Computed values

1. clean Ru(0001), reaction C4H10O3P* + H2O → BuPO3H2 + OH* at a full inhibitor layer of butylphosphonic acid (bound by BuPO3H2 → PC4H10O3* + ½ H2; 5.7 per nm²), 10 Pa gas pressure, 1.57 nm² cell: transition-state theory on r2SCAN+rVV10 (remark: this method missed its lab check on layers' densities and losses; a higher saddle may lie on the way; a lower path may exist; includes a rearrangement of the surface) Arrhenius activation energy of the surface reaction starting from the adsorbed state at 250 °C 1.68 eV, log₁₀ of the Arrhenius prefactor for the surface reaction starting from the adsorbed state, in s⁻¹, at 250 °C 13.3, log10 of the forward rate constant from the adsorbed state (s⁻¹) at 250 °C -2.9
2. wurtzite AlN with Hf on 6.25% of the cation sites and compensating vacancies on 2.08% of the cation sites, (0001) film at -1% biaxial strain, one quasi-random Al44Hf3N48 cell: r2SCAN meta-GGA (remark: the same calculation in r2SCAN+rVV10 missed its lab check) piezoelectric coupling coefficient kt^2 6.2 %
3. antifluorite Rh2P: RPBE (remark: not checked against measurements) Fermi surface area (both spin channels included) 31.0 Å⁻², vF (Fermi-surface average) 8.40 ×10⁵ m/s, electronic density of states at the Fermi energy, N(EF) 0.335 states/(eV atom)
4. solid Ti(C15H27NSi)(C4H6) (C15H27NSi has SMILES Cc1c(C)c(C)[c-]([Si](C)(C)[N-]C(C)(C)C)c1C, C4H6 has SMILES C=CC=C), molecular crystal, space group P212121, 4 formula units per primitive cell, an ordered model of a disordered crystal: rev-vdW-DF2 dens. 1.210 g/cc, minimum lattice parameter, min(a, b, c) 10.317 angstrom, second-longest unit-cell edge 12.314 angstrom, longest lattice parameter 15.189 angstrom
5. the gas-phase reaction ZnMe(NHMe) → ZnHMe + HN=CH2: ωB97M-V//PBE0-D3(BJ) (remark: not checked against measurements) enthalpy of activation, ΔH‡, at T = 298 K for one step 177.8 kJ/mol, Gibbs free energy of activation at 298 K and 1 bar (one step) 183 kJ/mol, Gibbs free energy of activation at 500 K and 1 bar (one step) 186 kJ/mol, Gibbs free energy of activation at 700 K and 1 bar (one step) 188 kJ/mol
6. gas-phase dissociative ionization e⁻ + HfF4(NCMe) → HfF3(NCMe)⁺ + F + 2 e⁻, NCMe: acetonitrile: r2SCAN-D4//ωB97X-D3(BJ) (remark: not checked against measurements) minimum energy thermochemically required for the reaction at 0 K 12.34 eV
7. O vacancy near the amorphous ZrO2/amorphous SiO2 interface, 2.7 Å into the amorphous ZrO2 from interface 1, total charge +1, reaction: H in the O vacancy → the vacancy + H on a nearby anion: HISS + transition-state theory with a kT/h prefactor (remark: one path at one site in one model; the products have a lower arrangement; not checked against measurements) log10 of the backward rate constant in s⁻¹, including ZPE correction, at 125 °C 8.9, log10 of the backward rate constant in s⁻¹, including ZPE correction, at 400 °C 10.8
8. gas-phase reaction C6H5NH2 + cyclo[NHSiH2NHSiH2] → C6H5NHSiH2NHSiH2NH2, second reactant: a molecular model of a silazane ring of two Si; surface modeled: silicon nitride: transition-state theory with Eckart tunneling on r2SCAN-D4//ωB97X-D3(BJ) (remark: not checked against measurements; a structure keeps a stray imaginary mode) decadic logarithm of the reaction rate constant in cm³ per molecule per second at 100 °C in the high-pressure limit -23.1, decadic logarithm of the reaction rate constant in cm³ per molecule per second at 200 °C in the high-pressure limit -21.6, decadic logarithm of the reaction rate constant in cm³ per molecule per second at 300 °C in the high-pressure limit -20.5, decadic logarithm of the reaction rate constant in cm³ per molecule per second at 400 °C in the high-pressure limit -19.8
9. Ru/o-HfO2/Ru stack in short circuit ((001)-oriented Pca2_1 film, (0001)-oriented metal), 8 cation layers thick, hcp Ru strained to match the film, abrupt interfaces, single domain, polarization relative to cubic fluorite: HSE06 band edges on the r2SCAN+rVV10 line-up (remark: this method missed its lab check; the electrode is strained by up to 6.4%) φBn at the interface where P points from the electrode into the film 2.91 eV, electron injection barrier at the electrode to which the polarization points 3.13 eV, hole Schottky barrier height with polarization pointing away from the interface 3.26 eV, hole Schottky barrier height with polarization pointing toward the interface 3.04 eV
10. bond scission of adsorbed COOH that gives CO2* and H* on tungsten (110): harmonic transition-state theory on rev-vdW-DF2 (remark: this method missed its lab check on barriers) decadic logarithm of the forward rate coefficient in s⁻¹ at 200 °C 7.1, decadic logarithm of the forward rate coefficient in s⁻¹ at 300 °C 8.1, decadic logarithm of the forward rate coefficient in s⁻¹ at 400 °C 8.8, log10 of the reverse rate coefficient in s⁻¹ per surface site at 300 °C, for unit coverages of the reacting species 0.0
11. reduced-density amorphous InGaZnO4 (ρ = 5.53 g cm⁻³), H atom (neighbours In at 1.81 Å (which has 5 O), In at 2.04 Å (5 O); nearest O at 2.44 and 2.50 Å) at interstitial H (charge -1; as H on metal; nearest metals In at 1.8 Å, In at 2.0 Å, In at 3.3 Å, Zn at 3.4 Å and Ga at 3.4 Å): r2SCAN meta-GGA (remark: such values missed their lab check, which had only other elements; a learned potential made the glass; usually not the lowest form at this charge) quadrupolar coupling C_Q(²H) 0.049 MHz, electric field gradient asymmetry parameter 0.45
12. porous methylated silica glass (SiCOH) containing two CH3 groups per three Si (modeled by Si27C18O45H54), reaction Si-CH3 + H2O → Si-OH + CH4 of one molecule with one Si-CH3 bond, scission of one 1.84 Å bond chosen for its low-lying transition state, with 3 O and 1 C around the attacked silicon and 3 H and 1 Si around the leaving carbon, whose other bonds lie 110°, 111° and 111° from it: transition-state theory on r2SCAN+rVV10 (remark: not checked against measurements; the glass is a bond-switching model; no tunnelling or back reaction) decadic logarithm of the kinetic prefactor in s⁻¹ with the zero-point vibrational term at 25 °C 13.7, log₁₀ k (k in s⁻¹, from the reactant complex, 400 °C) -2.1, decadic logarithm of the kinetic prefactor in s⁻¹ with the zero-point vibrational term at 400 °C 12.5, log₁₀ k (k in s⁻¹, from the reactant complex, 900 °C) 3.7, decadic logarithm of the kinetic prefactor in s⁻¹ with the zero-point vibrational term at 900 °C 12.1